Simulation summary

HSE06 hybrid DFT run on ordered BeSn0.875Ge0.125As2 (I-4, No. 82) finished: net magnetic moment = 0.0 μB per atom